When AgSbSeS (space group R3m) is calculated with r²SCAN+D4, the ΔEf is -0.2 eV per atom. When titanium sulfide (Ti₂S₃) (space group R-3) (+1.5% uniaxial strain along [11-20]) is calculated with GFN1-xTB (tight binding) (remark: doubtful: it relaxed to a cell whose proportions differ from the given one's by over 8%), the near-Fermi-level density of states (DOS, window half-width ≈ 0.2 eV) is 3.940 states/eV per atom, the E(ε) − E(0) is 1.066 meV per atom and the uniaxial stress σ (positive in tension) is 1.334 GPa.